Simulation summary

1. O(2×1)/W(110) with threefold-hollow adsorption at θ_O = 0.5, surface W atom (bonded to 2 O, H and 10 W; 1.2 Å below the adsorbate-free surface's top heavy atom) beside the adsorbed product of the step H2O → OH* + H* (H2O dissociates at a bond to H), adsorption density 0.88 nm⁻²: r2SCAN ΔSCF on r2SCAN+rVV10 geometries (remark: its lab check passed, but had no case like this; the product may have lower forms) core-level W 4f7/2 binding energy (from the Fermi level, calibrated to one measured line) 31.77 eV, core-level W 4f7/2 binding-energy shift (relative to the substrate's own line) 0.38 eV, initial-state part of the W 4f7/2 shift (relative to the substrate's own line) 0.50 eV, final-state (screening) part of the W 4f7/2 shift (relative to the substrate's own line) -0.12 eV